Simulation summary

NbWO₅ [I4mm, No. 107] by MACE-MPA-0 (machine-learned potential) => volume per atom 19.2 Å3/atom
TiZn₂ [Fd3̄m, No. 227], input symmetry: R32, No. 155 by DFT-LDA => net magnetic moment μ 0.30 Bohr magnetons per atom
RhPt [R3̄m, No. 166], +3.6% [11̄00]/[112̄0] shear strain by PET-OMAD-S (machine-learned potential) => frequency of the lowest Γ-point optical mode (negative values denote imaginary frequencies) 123.1 cm-1
RhCuAl₄ [I422, No. 97] by DFT (PBEsol) => volume per atom 15.0 Å3/atom
gallium monophosphide [R3̄m, No. 166], (0001) plane strained biaxially by +1.5% by DFT (PBEsol) => frequency of the lowest Γ-point optical mode (negative values denote imaginary frequencies) 68.26 cm-1
zeta phase FeZn₁₃ by r2SCAN meta-GGA => electronic DOS in a window of about ±0.4 eV centered on the Fermi energy 0.285 states/eV per atom
Ge₄C [Imma, No. 74], cell parameters taken from Si₄C by DFT (PBEsol) => average nearest-neighbor distance 2.175 Å, d_avg (Ge site to first-shell neighbours) 2.262 Å
LiCaAlF6 [P-31c], +1.5% biaxial strain in the (0001) plane, other dimensions held by DFT-LDA => electron effective mass 0.57 m_e
Zr₂Se₃Te, isolated sheet by PBE+D3(BJ) => average nearest-neighbor distance 2.717 Å, thickness excluding van der Waals radii 9.584 Å, cell parameter a 3.763 Å, ⟨d_NN⟩ (Zr site, 6-fold coordination) 2.737 Å
GaAl₃O₆ [R3, No. 146], ε_[0001] = +1%, uniaxial by PET-MAD-S 1.6 (machine-learned potential) => volume per atom 8.9 Å3/atom
ZnCdAl [P4mm, No. 99] by DFT (PBEsol) => volume per atom 18.1 Å3/atom
KYSn2O6 [Fm-3m] by HSE06@PBE => calculated band gap 3.48 eV